{"compound": "Sc5Ga2C3", "space_group": "R-3m", "method": "DFT-r2SCAN", "electronic DOS in a window of about ±0.2 eV centered on the Fermi energy [states/eV per atom]": 0.861}
{"compound": "ordered Ti2Al0.5Ga0.5C", "space_group": "P-6m2, hexagonal", "method": "DFT-r2SCAN", "electronic DOS in a window of about ±0.2 eV centered on the Fermi energy [states/eV per atom]": 0.323}